Computed values

We ran CCSD(T)//ωB97X-D3(BJ) on gaseous WOF4(AsH3) (name: (arsine)tetrafluorooxotungsten) (remark: not checked against measurements) and found that its vertical ionisation energy (VIE) is 11.26 eV, its adiabatic ionization potential is 9.70 eV, its vertical EA is 1.46 eV, its adiabatic EA is 2.14 eV and its VDE (anion) is 2.69 eV.